First-principles data

At the r²SCAN level, TaNdNaKO₅ [P4/nmm] shows a field gradient Vzz (K) of 1.88 ×10²¹ V/m², a field gradient's asymmetry (K) of 0.00, a quadrupole coupling size (K) of 2.74 MHz, a highest NQR line (K) of 1.37 MHz, a field gradient Vzz (Na) of 0.68 ×10²¹ V/m² and a field gradient's asymmetry (Na) of 0.00.

According to r²SCAN, Pd₇P₃ [R3̄] has an elastic constant (C11) of 217 GPa, an elastic constant (C12) of 157 GPa, an elastic constant (C13) of 126 GPa, an elastic constant (C33) of 216 GPa, an elastic constant (C44) of 23.9 GPa and an elastic constant (C14) of 8.5 GPa.